Computed values

rock-salt potassium iodide, holes; HSE06 + SOC; thermoelectric power (TEP) at 600 K with doping of 1e+18 per cubic centimetre: 702 μV K⁻¹; thermoelectric power (TEP) at 600 K with doping of 1e+19 per cubic centimetre: 504 μV K⁻¹; thermoelectric power (TEP) at 600 K with doping of 1e+20 per cubic centimetre: 309 μV K⁻¹; thermoelectric power (TEP) at 600 K with doping of 1e+21 per cubic centimetre: 135 μV K⁻¹
InZr2(PO4)3 in R-3c; DFT-r2SCAN; √⟨u²⟩ per Cartesian component for In at 298 K: 0.230 Å; √⟨u²⟩ per Cartesian component for Zr at 298 K: 0.068 Å; √⟨u²⟩ per Cartesian component for P at 298 K: 0.075 Å; √⟨u²⟩ per Cartesian component for O at 298 K: 0.121 Å
Ho(SeO3)F in P2_1/c, temperature: 600 K; DFT-r2SCAN; κ_lat: 1.7 W/(m K); phonon thermal conductivity of the isotopically pure crystal: 1.7 W/(m K); lattice thermal conductivity at a crystallite size of 100 nm: 1.5 W/(m K); lattice contribution to the thermal diffusivity: 0.58 mm²/s; isochoric volumetric heat capacity: 2.91 MJ/(m³ K); specific-heat-weighted anharmonic phonon linewidth in percent of frequency: 4.9
luzonite-type InGa3P4 in P-43m; DFT-r2SCAN; hole polaron binding energy (Fröhlich model): 12 meV; binding energy Eb of the Frohlich electron polaron: 7 meV
Ta3N5 (tantalum(V) nitride) in Cmcm; DFT-r2SCAN; frequency of the most intense IR-active phonon: 462 cm^-1; intensity of the strongest IR band: 8698 km/mol; total integrated IR intensity: 24835 km/mol; frequency of the highest polar LO mode: 954 cm^-1
YCuMnTe3 in Cmcm; r2SCAN+rVV10; √⟨u²⟩ per Cartesian component for Y at 0 K: 0.044 Å; √⟨u²⟩ per Cartesian component for Cu at 0 K: 0.053 Å; √⟨u²⟩ per Cartesian component for Mn at 0 K: 0.053 Å; √⟨u²⟩ per Cartesian component for Te at 0 K: 0.041 Å
HgZnTe2 in Pmn2_1, holes; r2SCAN + SOC (remark: The undoped crystal's own electrons and holes change the coefficient by 10 μV/K or more up to 10¹⁸ per cm³ at 600 K and up to 10¹⁹ at 900 K, and the second set's often at heavier doping and lower temperature too. Those values, of which some even have their sign reversed, hang on the gap, and on giving electrons and holes the same relaxation time. r2SCAN usually makes a gap too narrow. HSE06 gives these bands a gap of 0.72 eV); maximum power factor divided by relaxation time at 300 K with a Seebeck coefficient magnitude of at least 100 μV/K: 2.6 ×10¹⁰ W/(m K² s); maximum power factor divided by relaxation time at 600 K with a Seebeck coefficient magnitude of at least 100 μV/K: 11 ×10¹⁰ W/(m K² s)
BaSrTiS4 in P2_1/m; r2SCAN+rVV10; nearest-neighbour Ti–S distance: 2.23 Å; nearest-neighbour Sr–S distance: 3.02 Å; nearest-neighbour Ba–S distance: 3.15 Å
AsS5F in P1; r2SCAN+rVV10 and r2SCAN (remark: signs depend on the cell's orientation); piezoelectric constant e21: 0.01 C/m²; piezoelectric constant e22: -0.11 C/m²; piezoelectric constant e23: -0.02 C/m²; piezoelectric constant e24: -0.06 C/m²; piezoelectric constant e25: 0.01 C/m²; piezoelectric constant e26: 0.06 C/m²
CuAuS4 in P2/c, at 300 K; DFT-r2SCAN; phononic part of the thermal conductivity for heat flow along the crystallographic a axis: 7.9 W/(m K); b-direction phonon thermal conductivity kph: 4.5 W/(m K); lattice thermal conductivity along the c axis: 8.2 W/(m K)
BaV2O6 (barium metavanadate) in C222; DFT-r2SCAN; per cent change in a-axis length for a unit-cell volume change of 1 per cent: 0.17; relative change in lattice constant b (%) for a volume expansion of 1%: 0.44; linear strain along c (%) per 1% increase in volume: 0.39
Ba4AgCuO6 in Cmcm, temperature: 300 K; DFT-r2SCAN; a-axis lattice thermal conductivity of a single 100 nm grain: 2.5 W/(m K); grain-interior phonon thermal conductivity parallel to b at 100 nm grain size: 2.3 W/(m K); κL along c in a single 100 nm grain: 2.2 W/(m K)